Compound; Space group; Functional; Result
Na3In3SnO8; R-3m; r²SCAN; distance to the next valence band 0.00 eV
SrLaY2Se4; P2/m; r2SCAN+rVV10; "field gradient Vzz (Sr) -0.81 ×10²¹ V/m²; field gradient's asymmetry (Sr) 0.78; quadrupole coupling size (Sr) 5.95 MHz; highest NQR line (Sr) 0.941 MHz; field gradient Vzz (La) -1.54 ×10²¹ V/m²; field gradient's asymmetry (La) 0.45"
Er6MnBi2; P-62m; r2SCAN+rVV10; "sizes of spin moments without 4f moments (with spin-orbit coupling, Er) 0.31 μB; sizes of spin moments without 4f moments (with spin-orbit coupling, Mn) 3.61 μB; net spin moment without 4f moments (with spin-orbit coupling) 0.96 μB per formula unit"
AgHfS4Sc; No. 74; r²SCAN; "elastic constant (C44) 34.1 GPa; elastic constant (C55) 36.1 GPa; elastic constant (C66) 17.3 GPa"
C13H8N2OTe; No. 5; r2SCAN+rVV10; "electron mass (along b) 1.6 m_e; electron mass (along a) 2.4 m_e"
Sc3Ga4Al2; C2/m; r²SCAN; states at the Fermi level 0.35 per eV per atom
La5Pb3Ru; No. 193; r²SCAN; "mean Bader basin volume (La) 26.2 Å³; mean Bader basin volume (Ru) 28.5 Å³; mean Bader basin volume (Pb) 44.5 Å³"
CsO4OsRb; No. 82; r2SCAN+rVV10; electron effective mass 4.10 m_e
B2Fe5Ti2W; No. 127; r²SCAN; "mean Bader basin volume (Ti) 9.1 Å³; mean Bader basin volume (W) 14.7 Å³; mean Bader basin volume (Fe) 11.6 Å³; mean Bader basin volume (B) 8.2 Å³"
Cl8Cu2Pu; No. 2; HSE; calculated least direct gap 2.28 eV
Ca3MgPd8; R3m; r²SCAN; "interband ε2 (0.5 eV) 67; interband ε2 (0.75 eV) 47; interband ε2 (1 eV) 36; interband ε2 (1.25 eV) 36; interband ε2 (1.5 eV) 24; interband ε2 (2 eV) 13"
BrCdLiS; No. 156; HSE; calculated band gap 2.96 eV